First-principles data

Crystal	Space group	System	Functional	Longest distance from Ga to its first shell of neighbours [Å]	Mean transverse strain [%]
Ga2In3As3Sb2	Imm2	+1.5% uniaxial strain along [010]	r2SCAN	2.660	-0.389
Ga3In2P4As	Cm	-2% uniaxial strain along [100]	HSE06	2.440	0.462